{"compound": "lithium niobite", "space_group": "Cmcm", "system": "N-for-O substitution, biaxial ε_∥ = -1% on (11-20), 25% N", "method": "HSE06", "computed HOMO-LUMO gap [eV]": 0.000}
{"compound": "Sn2GeSi9", "space_group": "P31m", "system": "neutral Si vacancy (next to 1 Ge, 1 Si and 2 Sn), 36 atoms per supercell", "method": "revPBE", "computed HOMO-LUMO gap [eV]": 0.000}
{"compound": "3C-silicon carbide", "space_group": "F-43m", "system": "Ga-for-Si substitution, site fraction 1/16", "method": "PBE0", "computed HOMO-LUMO gap [eV]": 0.000, "maximum local spin moment [Bohr magnetons]": 0.073}
{"compound": "lithium zinc nitride", "space_group": "F-43m", "system": "Cd-for-Li substitution, site fraction 1/16", "method": "PBE", "computed HOMO-LUMO gap [eV]": 0.000}